Computed values

- Sc2AsSe [R-3m]: PBEsol net magnetic moment 0.00 μB per atom
- K₂NbO₃Cl (110) [#107]: r2SCAN (remark: may be polar) surface energy 1.60 J/m²
- FeB-type thorium monosilicide (010): r²SCAN+rVV10 work function 2.99 eV
- ruthenium(VIII) oxide (RuO₄) [#217]: HSE06 calculated band gap 3.50 eV
- Sr₂Bi₃FeO₁₂ [#12]: r2SCAN energy of a vacancy of O in a face 0.17 eV
- Cu₂Be₃O₅ (102) [#119]: r²SCAN+U (remark: may be polar) surface energy 1.45 J/m²
- AlB2-type ZrB2 [P6/mmm], dilute Cu solute: r2SCAN heat of solution of Cu 0.87 eV, heat of solution of Cu at saturation 1.14 eV, change of volume by one atom of Cu 9.1 Å³, excess of the heat at saturation over that from the element 0.27 eV
- La₁₂OCl₃₄ [#2]: r²SCAN+U, at the ground state's structure estimated depth of Ce³⁺'s 5d level below the conduction band 0.44 eV
- (H3O)NO3 [R3], element: N: r²SCAN, initial state alone mean initial-state estimate of the N 1s binding energy 401.38 eV, range of the initial-state estimates of N 1s over the sites 0.00 eV
- V₃O₆(AsO₄) [#115], (001)-oriented surface: r²SCAN+rVV10 ionization potential 8.01 eV
- Fe₃AlN₄ [#115]: r2SCAN shear modulus 75 GPa, Young's modulus 198 GPa
- Ca₃Ir₄Ge₁₃ (210) [#223]: r2SCAN (remark: perhaps lowered by a distortion) surface energy 0.98 J/m²
- Cu₂ZnGeTe₂S₂ (1̄11) [#1]: r²SCAN+rVV10 (remark: may be polar) surface energy 0.59 J/m²
- Na₂GaIO₆ [#14]: HSEsol formation energy -1.23 eV per atom
- Li₃Ti₃V₅Co₈Si₈ [#25]: r2SCAN volume 12.4 Å³ per atom
- Ba2MgSnTe4 [P2/m]: r2SCAN formation energy -1.29 eV per atom
- Sr₂BN₂F [#62]: r2SCAN density 3.89 g/cm³, energy above competing phases 40 meV/atom, cohesive energy 5.38 eV/atom [measured: Sr2BN2F (orthorhombic): density 3.933 g/cm³ (X-ray density)]
- ordered OsSe₀.₂₅S₁.₇₅ [#146]: r2SCAN volume 15.3 Å³ per atom
- Sc₂Hf₃ZrC₃N₃ [#156]: r2SCAN volume 12.1 Å³ per atom
- La₂BeGeO₆ (112̄0) [#148]: r2SCAN surface energy 1.12 J/m²
- Zn₄AsS₂Cl [#82]: HSE06 net magnetic moment 0.00 μB per atom
- AlTa₂O₆ [#136]: r2SCAN shear modulus 131 GPa, Young's modulus 336 GPa
- Cd₂Zn₄(NH₂)₃F₉ [#4]: HSE06 formation energy -1.52 eV per atom
- Ag₂HgSnTe₄ [#121]: r²SCAN+rVV10 shear modulus 13 GPa, Young's modulus 34 GPa